Simulation summary

Formula  Space group  Functional  Magnetic moment [μB per atom]
monoclinic Br4 Pd1 Pt1  C2/c  r²SCAN+rVV10  0.00
monoclinic K1 Li1 Ni2 O4  P2₁/c  r²SCAN+U  0.00